Ni2Sc2O5 (space group P-1); r²SCAN+U; E$_f$ -2.69 eV atom⁻¹
cubic LiScAuAl (space group F$\bar{4}$3m); DFT (r2SCAN); E$_f$ -0.70 eV atom⁻¹